Simulation summary

[r²SCAN on r²SCAN+rVV10 geometries] zinc-blende ZnS(110) with one H2S per outermost Zn, two thirds intact and one third as SH + H, surface S atom (bonded to 2 H and Zn; donating an H bond to Br, donating an H bond to S; level with the adsorbate-free surface's top heavy atom) beside reacted HBr (split into Br (on Zn) and H (on S)), coverage = 0.82/nm2 (remark: the surface is metastable, as it has a lower form; other products may be lower): Q_Bader of S (ground state) = -0.23 e, Bader charge of S with the core hole (hole charge included) = -0.22 e